[DFT (r2SCAN)] baddeleyite-type hafnia, F_i–F_O, charge 0, on the O site with 3 Hf at 2.04 to 2.14 Å, atom: F with 3 Hf at 2.19 to 2.32 Å, 1 F at 2.21 Å and 5 O at 2.37 to 2.60 Å, part of the defect: net Bader charge on F in the ground state = -0.79 e